DFT results

SnGeSi4 (Pm), Ga substituting for Si (site 4 of 8), 1 in 16 | mBEEF (remark: doubtful: it includes the strain energy of another functional's geometry) | substitution energy E_sub -0.02 eV
BiRhF6 (R-3), Pt substituting for Rh, 1 in 4 | mBEEF (remark: doubtful: it includes the strain energy of another functional's geometry) | substitution energy E_sub 2.85 eV
H-phase Ti2AlN, Na_{Ti} defect, site fraction 1/16 | optB86b-vdW (remark: doubtful: it includes the strain energy of another functional's geometry) | substitution energy E_sub 3.37 eV
MgTe (F-43m), Na substituting for Mg, 1 in 16 | DFT-r2SCAN | substitution energy E_sub 1.68 eV
hexagonal Ba2NiSi3 (P-62m), Sb_{Si} defect (site 1 of 2), site fraction 1/18 | PET-MAD-S 1.6 (machine-learned potential) | substitution energy E_sub -0.16 eV
hexagonal YCu3Ga2 (P6_3/mmc), Ge_{Ga} defect, site fraction 1/12 | DFT-PBEsol | substitution energy E_sub -0.22 eV
ZrSe3 (P21/m), Ru substituting for Zr, 1 in 8 | optB88-vdW (remark: doubtful: it includes the strain energy of another functional's geometry) | substitution energy E_sub 4.80 eV
trigonal Nb2Mo2S7Se (P3m1), Br_{S} defect (site 1 of 7), site fraction 1/21 | BEEF-vdW (remark: doubtful: it includes the strain energy of another functional's geometry) | substitution energy E_sub -0.21 eV
trigonal ordered Ge0.25Si0.75 (P3m1), Sn_{Si} defect (site 3 of 6), site fraction 1/24 | DFT-PBEsol | substitution energy E_sub 0.51 eV
orthorhombic Y2IrRh3Ge4 (C222), Si_{Ge} defect (next to 1 Ge and 4 Rh), site fraction 1/12 | DFT-r2SCAN | substitution energy E_sub -0.62 eV
tetragonal Ti2PtNiGe2 (P-4m2), As_{Ge} defect, site fraction 1/8 | DFT-PBEsol | substitution energy E_sub 0.25 eV
Na2Ti3O7-type Li2Ti3O7, Ta_{Ti} defect (site 3 of 3), site fraction 1/12 | PET-OMat-S (machine-learned potential) | substitution energy E_sub 0.57 eV
monoclinic Na2ZrSe3 (C2/m), Mg_{Na} defect (site 1 of 3), site fraction 1/12 | DFT-r2SCAN | substitution energy E_sub 0.82 eV
hexagonal V2GaC (P6_3/mmc), Ru_{V} defect, site fraction 1/16 | r2SCAN+rVV10 | substitution energy E_sub 1.41 eV
monoclinic Ga3Al3N2P4 (Pm), Ge_{Ga} defect (next to 3 N), site fraction 1/6 | PBEsol+D3 (remark: doubtful: it includes the strain energy of another functional's geometry) | substitution energy E_sub 1.52 eV
cubic Pt7In (Fm-3m), Ga_{In} defect, site fraction 1/8 | SG4 | substitution energy E_sub -0.39 eV
In3Ga3AlP7 (R3m), Zn substituting for In (site 3 of 3), 1 in 9 | DFT (LDA) (remark: doubtful: it includes the strain energy of another functional's geometry) | substitution energy E_sub 0.29 eV
monoclinic CaAl2SiO6 (Cc), Sn_{Al} defect (6-fold site), site fraction 1/8 | DFT-PBEsol | substitution energy E_sub 5.48 eV
monoclinic Be5Zn5S8Te2 (Cm), Cu_{Zn} defect (site 3 of 5), site fraction 1/10 | DFT-PBEsol | substitution energy E_sub 0.71 eV
Mg2ZnSb2 (P3m1), Ga substituting for Zn, 1 in 9 | DFT-PBEsol | substitution energy E_sub 0.13 eV
rhombohedral Cu2ZnO4 (R3m), Au_{Zn} defect (6-fold site), site fraction 1/4 | DFT-r2SCAN (remark: doubtful) | substitution energy E_sub 3.72 eV
monoclinic Ru3CoAgAl5 (Cm), Ni_{Ru} defect (next to 1 Ag, 7 Al, 2 Co and 4 Ru), site fraction 1/9 | r2SCAN+rVV10 (remark: doubtful: it includes the strain energy of another functional's geometry) | substitution energy E_sub 0.86 eV
In3PAs2 (P21), Sn substituting for In (site 2 of 3), 1 in 12 | vdW-DF2 (remark: doubtful: it includes the strain energy of another functional's geometry) | substitution energy E_sub 0.66 eV
cubic Mg2Sc6C (Fm-3m), B_{C} defect, site fraction 1/4 | SevenNet-0 (machine-learned potential) | substitution energy E_sub 0.89 eV
tetragonal In2GeSTe2 (I4mm), As_{S} defect, site fraction 1/5 | SevenNet-l3i5 (machine-learned potential) | substitution energy E_sub 0.51 eV
monoclinic Cd2HgSe2Te (Cm), P_{Se} defect (site 3 of 4), site fraction 1/12 | DFT-PBEsol | substitution energy E_sub 1.61 eV
AgS2 (Fmmm), Hg substituting for Ag, 1 in 10 | MS1 (remark: doubtful: it includes the strain energy of another functional's geometry) | substitution energy E_sub 0.62 eV
ZrGeO4 (C2/c), Fe substituting for Zr, 1 in 4 | N12 (remark: doubtful: it includes the strain energy of another functional's geometry) | substitution energy E_sub 9.98 eV
cubic V6IrAl (Pm-3), Ru_{Ir} defect, site fraction 1/4 | r2SCAN+SOC | substitution energy E_sub 1.04 eV
orthorhombic YAlC (Cmcm), Ge_{Al} defect, site fraction 1/12 | DFT-PBEsol (remark: doubtful) | substitution energy E_sub 0.52 eV
orthorhombic CoNi2Cu3Al6 (Cmmm), Pt_{Ni} defect, site fraction 1/4 | DFT-HSE06 (remark: doubtful) | substitution energy E_sub -0.91 eV
tetragonal NiAl2O4 (I4_1/amd), P_{Al} defect, site fraction 1/8 | DFT-PBEsol | substitution energy E_sub 3.73 eV